First-principles data

In3GaAs3Sb in Pmm2, no. 25, neutral antisite arsenic on the antimony sublattice, 32-atom cell by DFT-HSE06 -> calculated widest band gap in the vicinity of the Fermi level 0.226 eV, calculated energy gap between occupied and unoccupied states 0.226 eV